{"formula": "Sn4Si4CGe7", "sg": "Cm", "xc": "r²SCAN+D3(BJ)", "ΔH_f [eV atom⁻¹]": 0.20}
{"formula": "K2NiF4-type Sr2RuO4(100) slab", "case": "t_film = 9.6 Å", "xc": "DFT-r2SCAN", "density of states within about 0.2 eV of the Fermi energy [states/eV per atom]": 0.637}
{"formula": "MoCr4(100) slab", "sg": "I4/m", "case": "t_film = 9.7 Å", "xc": "DFT (LDA)", "density of states within about 0.2 eV of the Fermi energy [states/eV per atom]": 0.945}
{"formula": "Cd6Hg2PS7", "sg": "Cmm2", "case": "middle pair", "xc": "DFT-HSE06", "calculated maximum gap around the Fermi energy [eV]": 1.035, "calculated E_LUMO − E_HOMO [eV]": 0.000, "largest local spin magnetic moment μ_spin [Bohr magnetons]": 0.388}
{"formula": "La6NO5(010) slab", "sg": "C2/m", "case": "t_film = 5.4 Å", "xc": "r²SCAN+rVV10", "calculated E_g [eV]": 0.00}
{"formula": "MgHf3N(110) slab", "sg": "Cmcm", "case": "t_film = 9.4 Å", "xc": "DFT-PBEsol", "electron work function [eV]": 3.34}
{"formula": "NbRh3(311) slab", "sg": "Pm-3m", "case": "t_film = 4.6 Å", "xc": "DFT (LDA)", "electron work function [eV]": 4.46}
{"formula": "C3 Sc4", "sg": "I-43d", "case": "Na substitutional on Sc, substituted fraction x = 1/16", "xc": "DFT-r2SCAN", "remark": "doubtful", "substitution energy E_sub [eV]": 4.36}
{"formula": "Ti5WGe2Si2(100) slab", "sg": "Cmmm", "case": "t_film = 5.3 Å", "xc": "r²SCAN+SOC", "γ_surf [J/m²]": 1.90}
{"formula": "TaSe2", "sg": "P-6m2", "case": "Ti substituting for Ta (site 2 of 3), 1 in 16", "xc": "rev-vdW-DF2", "remark": "doubtful: the cells may differ in a second way, such as a distortion that only some of them made, so their differences needn't come from the stated change", "density of states within about 0.4 eV of the Fermi energy [states/eV per atom]": 0.635}
{"formula": "BeZn3SeTe3(010) slab", "sg": "Cm", "case": "t_film = 10.3 Å", "xc": "SevenNet-l3i5 (machine-learned potential)", "γ_surf [J/m²]": 0.21}
{"formula": "MnFe2ZnN", "sg": "P4/mmm", "case": "neutral N vacancy, 30-atom cell, from the pure elements", "xc": "DFT-PBEsol", "defect formation enthalpy ΔH_f [eV]": 1.66}
{"formula": "MnNi5(10-10) slab", "sg": "P-62m", "case": "t_film = 3.7 Å", "xc": "DFT-r2SCAN", "γ_surf [J/m²]": 2.43}
{"formula": "AmCl3(0001) slab", "sg": "P63/m", "case": "t_film = 8.2 Å", "xc": "PBEsol+SOC", "γ_surf [J/m²]": 0.32}
{"formula": "RuIr3", "sg": "I4/mmm", "case": "substitutional Pt on the Ir site (Pt_Ir) (site 2 of 2), 1 out of 24", "xc": "DFT-HSE06", "remark": "doubtful", "substitution energy E_sub [eV]": 0.39}
{"formula": "MgSc5N6", "sg": "C2/m", "xc": "PET-OMAD-S (machine-learned potential)", "lowest zone-center optical phonon frequency (negative if imaginary) [cm-1]": 192.8}